Computed values

* Ga4P2AsSb [No. 111]: r²SCAN electron effective mass 0.09 electron masses
* Ba2LaNbO6 [No. 12], ε_biax = +2% in the (001) plane: PET-OMAD-S+D3(BJ) (machine-learned potential) energy relative to the unstrained cell 5.556 meV/atom, mean in-plane stress, positive in tension 2.818 GPa
* RhCo3 [No. 166]: PW91 magnetic moment 1.42 μB per atom
* CsPbBr3 [No. 221], fixed CsPbI3 cell: HSE06 computed smallest direct gap 2.849 eV
* MnFe2 [P-3m1], -3% biaxial strain in the (0001) plane: WC magnetic moment 1.60 μB per atom
* Ag5In4Sn [No. 8], ε_biax = -2% in the (010) plane: PET-MAD-S 1.6 (machine-learned potential) volume 21.2 Å³ per atom
* Pt2Pd2GeSi [No. 8], -2.4% [010] uniaxial strain: r²SCAN density of states within about 0.4 eV of the Fermi level 0.295 states/eV per atom, energy relative to the unstrained cell 3.110 meV/atom, uniaxial stress, positive in tension -2.595 GPa
* Cu5AuSn2 [Amm2]: GGA-PBEsol formation energy -0.03 eV per atom
* Ag2In2SeTe3 [Pm], Pm order with 58% unlike pairs: GGA-PBEsol energy relative to the C2 order 28.86 meV/atom
* Bi4SSeTe4 [No. 12], under 2 GPa: PBE+D3(BJ) volume 29.8 Å³ per atom
* ZrS2, free-standing 2D crystal, +0.75% uniaxial strain along the shortest lattice vector: SCAN electron affinity 5.26 eV
* Ta2NbN3 [No. 38]: SevenNet-0 (machine-learned potential) (remark: without LO-TO splitting) highest zone-center phonon 571 cm⁻¹